Computed values

TASK run on interstitial hydrogen near the interface of a pseudomorphic Si0.5Ge0.5 layer on Si(001), interface 1, 4.1 Å deep in Si, 2 bonded Si neighbours when charged +1, 1 when charged -1 (remark: one site in one model; shallow levels aren't counted) finished: stable charge state at the VBM of Si0.5Ge0.5 = 1 e, q(EF = E_CBM), Si0.5Ge0.5 = -1 e